Simulation summary

Crystal, Symmetry, Case, Method, Remark, Result, lab value
CdSe, -, sheet, DFT (LDA), -, in-plane ⟨Y2D⟩ 65.46 N/m, -
Cd3STe2, I4/mmm, -, PET-MAD-S 1.6 (machine-learned potential), -, formation energy per atom -0.5 eV per atom, -
Ni2AsI, R3m, -, DFT (PBEsol), without LO-TO splitting, highest phonon wavenumber at q = 0 (without LO–TO splitting) 274 1/cm, -
HfZrGeSiO8, I-4, under uniaxial strain of +0.75% in the [100] direction, DFT (PBE), doubtful, harmonic mean of the directional hole effective masses 1.488 m_e, -
Ge3Se2O4, C2, -, DFT (PBE), -, average distance from the Ge site to the atoms in its nearest-neighbour shell 1.781 Å, -
FePtPdNi, Pmmm, -, DFT (PBE), -, D(E) averaged from about 0.2 eV below to about 0.2 eV above EF 0.868 states/eV per atom; mean Fermi speed 2.956 10⁵ m/s; degree of spin polarisation around EF -58.88 %; largest local magnetic moment (spin contribution) 3.185 μ_B, -
NaLiNb2O6, R3, -1.2% (0001) biaxial strain, GLLB-SC, -, theoretical lowest direct band-gap energy E_dir 5.633 eV, -
Zr3O, P6322, -, DFT (PBE), -, D(E) averaged from about 0.2 eV below to about 0.2 eV above EF 0.715 states/eV per atom; total-energy difference E − E_R-3c 5.02 meV atom⁻¹, -
stishovite (silicon(IV) oxide), P42/mnm, -, non-SCC DFTB (tight binding), -, total-energy difference E − E_P6222 160.7 meV atom⁻¹, -
TaNbCo3Ga, P-6m2, under uniaxial strain of -2.4% in the [0001] direction, DFT (PBE), -, a-axis lattice constant 4.944 Å; cell length c 7.488 Å; volumetric mass density 10.90 g/cc; mean nearest-neighbor separation 2.481 Å; shortest bond length from Ga to its first coordination sphere 2.390 Å; longest Ga bond length in the first coordination shell 2.392 Å, -
BiSbS3, R3m, -, DFT (LDA), without LO-TO splitting, highest phonon wavenumber at q = 0 (without LO–TO splitting) 275 1/cm, -
La2YLuO6, P21/c, -, DFT (PBE), -, shortest bond length from O to its first coordination sphere 2.197 Å; longest O bond length in the first coordination shell 2.539 Å, -
IrInP, F-43m, -, TPSS, -, D(E) averaged from about 0.2 eV below to about 0.2 eV above EF 0.528 states/eV per atom; mean Fermi speed 5.645 10⁵ m/s, -
NiAs-type molybdenum mononitride, -, -, DFT (PBEsol), -, a-axis lattice constant 2.833 Å; cell length c 5.639 Å; volumetric mass density 9.317 g/cc; mean nearest-neighbor separation 2.159 Å, MoN (hexagonal): density 9.18 g/cm³ (theoretical density)
Li6CSe, P-6m2, -, DFT (PBE), -, mean atomic volume 14 Å^3/atom, -
AlGaP2, P-4m2, -3% biaxial strain in the (001) plane, WC, -, mean atomic volume 20 Å^3/atom, -